BaAg2SiSTe3 [P1, triclinic] | HSEsol | theoretical max. energy gap near E_F: 1.165 eV | theoretical HOMO-LUMO gap: 1.165 eV